Calculated properties

α-cristobalite SiO$_2$(101) surface with 4.9 single silanol groups per nm², band of the Si-O stretch of OH bonded to Ga and Si (mixed with the Si-O stretch of OH bonded to Hf and Si; one mode per cell) at the reacting site after the step Ga-O-H* + HfCl4 → Ga-O-HfCl3* + HCl (earlier: GaMe3 binds at O-H and loses Me as CH4, then H2O replaces the grafted group's Me with OH, releasing CH4 (twice)), A$_{cell}$ = 1.6 nm² | rev-vdW-DF2 (remark: the product may have lower forms) | mean internuclear distance r of the bonds taking part in the stretch 1.688 Å
rock-salt magnesia, Ti atom occupying a Mg lattice site (TiMg), total magnetization (μB): 0 for q = +2, 1 for q = +1 | DD-r2SCAN (remark: such values missed their lab check) | relaxation energy in charge state +2, from the equilibrium geometry of charge state +1 1.38 eV | Huang–Rhys factor S for relaxation in charge state +2 from the geometry of charge state +1 17 | ħΩ (charge +2, +2/+1 configuration coordinate) 79 meV | relaxation energy in charge state +1, from the equilibrium geometry of charge state +2 1.42 eV | Huang–Rhys factor S for relaxation in charge state +1 from the geometry of charge state +2 18 | ħΩ (charge +1, +2/+1 configuration coordinate) 76 meV
reaction SiHCl$_3$* → SiHCl$_2$* + Cl* on Si-terminated PtSi(011) (axes b < a < c) precovered with 5.1 F per nm², lateral cell area: 1.58 nm² | optB88-vdW//rev-vdW-DF2 (remark: the same calculation in rev-vdW-DF2 missed its lab check on clean surfaces' barriers; the clean surface's value is doubtful) | transition-state destabilisation relative to the clean surface, both energies referenced to the gas (positive = less stable) 1.26 eV
H-terminated Ge(111) (one H per surface Ge atom), ordered monolayer of the alkene C12H7F17 (Ge-H* + R-CH=CH2 → Ge-CH2CH2R*, R = 1H,1H,2H,2H-perfluorodecyl), Γ = 2.41 molecules nm⁻², 1/cell | rev-vdW-DF2 (remark: not checked against measurements) | energy change per molecule on reaction of the gas with the uncoated surface (negative if energy is released) -1.85 eV | SAM formation energy per area vs the unfunctionalized surface and gas-phase precursor (favorable when negative) -4.4 eV/nm²
hexagonal lanthana, F–Sr defect pair (FO–SrLa), charge 0, on the O site with 6 La at 2.73 Å, atom: O with 3 La at 2.33 to 2.42 Å and 1 Sr at 2.40 Å, 2.4 Å from the defect | r2SCAN ΔSCF (remark: such values missed their lab check) | O 1s core-level shift relative to the same site in the perfect crystal -0.13 eV | ΔE$_B$(O 1s) relative to the perfect-crystal O site average 0.01 eV | initial-state contribution to the O 1s core-level shift relative to the same site in the perfect crystal -0.17 eV | final-state contribution to the O 1s core-level shift relative to the same site in the perfect crystal 0.04 eV
iridium dioxide (IrO$_2$) (#136), Re atom occupying an Ir lattice site (ReIr), Δμ$_i$ ≤ 0 and vacancy E$_f$ ≥ 0 as the only bounds on the rich limits, no limits from other compounds | optB86b-vdW on r2SCAN geometries (remark: not checked against measurements) | defect formation energy of dissolved Re, Ir-rich chemical potentials, bulk Re reference -1.74 eV | defect formation energy of dissolved Re, O-rich chemical potentials, bulk Re reference -4.57 eV
wurtzite aluminum nitride, B–Ge defect pair (BAl–GeAl), charge 0, spin 1/2, about C1 symmetry, nucleus: Ge with 4 N at 1.95 to 2.08 Å, part of the defect and with the most spin | HSE (remark: this charge is never the stable one; the isotropic part lacks core polarization) | germanium-73 hyperfine tensor eigenvalue closest to zero -562 MHz | ⁷³Ge A-tensor principal component (second largest in magnitude) -567 MHz | principal component of A(⁷³Ge) with the largest absolute value -591 MHz
the reaction AlCl3* → AlCl2* + Cl* on Co(0001) | RPBE//rev-vdW-DF2 (remark: it probably has a faster way to split; an earlier saddle may be higher; a reactant or product has no intact minimum) | apparent activation energy relative to the gas-phase reactant -0.57 eV
gas-phase oxidative addition of CH$_3$OH to IrH(CO)$_3$ to form IrH$_2$(CH$_3$O)(CO)$_3$ | transition-state theory with Eckart tunneling on PW6B95-D3(BJ)//ωB97X-D3(BJ) (remark: the same calculation in ωB97M-V missed its lab check on rates; may be far slower at low pressure) | log10(k$_∞$/cm³ molecule⁻¹ s⁻¹) at 100 °C -33.6 | log10(k$_∞$/cm³ molecule⁻¹ s⁻¹) at 200 °C -29.8 | log10(k$_∞$/cm³ molecule⁻¹ s⁻¹) at 300 °C -27.1 | log10(k$_∞$/cm³ molecule⁻¹ s⁻¹) at 400 °C -25.2
reaction TaCp(CO)2* → Ta(CO)2* + (Cp)* on N-terminated ε-TaN(10-11) | harmonic transition-state theory on RPBE//rev-vdW-DF2 (remark: a much lower path may exist) | log10(k$_{rev}$/s⁻¹) at 300 °C, per site at unit coverages 8.7
ruthenium metal (Ru) (#194), substitutional-interstitial Mn-H pair (Mn on the Ru site), supercell with 96 lattice sites | PBEsol on rescaled r2SCAN geometries (remark: not checked against measurements; the functionals find different magnetic states; only an order of magnitude, with no vibrational entropy) | log₁₀ K$_{eq}$ for the pairing reaction X + Y ⇌ XY at 100 °C (dilute limit, concentrations normalized per host atom) 2.4 | log₁₀ K$_{eq}$ for the pairing reaction X + Y ⇌ XY at 400 °C (dilute limit, concentrations normalized per host atom) 1.8
layer of (100)-oriented o-Hf$_{0.5}$Zr$_{0.5}$O$_2$ with an amorphous SiO$_2$ underlayer, O atom (bonded to 3 Si at 1.69 to 1.78 Å; 4.2 Å from the defect's centre; 6.3 Å into the amorphous SiO2 from the other interface) at an O vacancy (charge +2; 3.0 Å into the amorphous SiO2 from the interface) in a stack | HSE06 ΔSCF (remark: atoms' shifts narrowly missed their lab check; one small model of the interface; the alloy is an ordered stand-in; includes this model's interface dipole) | ΔE$_B$(O 1s) relative to the mean defect-free o-Hf$_{0.5}$Zr$_{0.5}$O$_2$ line 5.05 eV
B3-type AlN with cation-site occupancies of 12.5% Zn and 4.17% W, cell and ions relaxed to zero stress, single Al$_{40}$Zn$_6$W$_2$N$_{48}$ SQS cell | DFT-LDA (remark: not checked against measurements) | energy above the wurtzite phase 23.3 meV per formula unit
zinc-blende GaAs (F-43m), N on As's site next to interstitial H, net spin 1 μB at charge 0 and 0 μB at charge -1, in a metastable form at charge -1 | HISS (remark: such values missed their lab check) | 0 K emission peak width (FWHM) for capture of a VBM hole by the -1 charge state 0.20 eV
W(110) with no preadsorbed species, band of the bend of CH bonded to two C and three W (mixed with the skeletal bend at CH bonded to two C and three W; bend of CH bonded to two C and two W; the 3rd highest in wavenumber of 3 such; one mode per cell) at the reacting site after the step RuCp2 → Ru(C5H5)* + C5H5*, A$_{cell}$ = 1.1 nm² | rev-vdW-DF2 (remark: not checked against measurements; the product may have lower forms) | per-cell infrared absorption intensity for light polarized normal to the surface 1.1 km/mol
amorphous In-Ga oxide (In:Ga = 1:2), In atom (bonded to 6 O; 3.53 Å from the defect) at interstitial H (charge -1; as H on metal; nearest metals Ga at 1.7 Å, Ga at 1.9 Å, In at 3.3 Å, Ga at 3.4 Å and Ga at 3.4 Å) | r²SCAN (remark: such values missed their lab check, which had only other elements; a learned potential made the glass; usually not the lowest form at this charge) | ¹¹⁵In NMR quadrupolar coupling parameter C_Q 162 MHz | electric-field-gradient (EFG) asymmetry η 0.86